Calculated properties

DFT (PBEsol) run on YNi2 (Fd-3m), r2SCAN structure finished: Fermi velocity averaged over the Fermi surface = 3.82 ×10⁵ m/s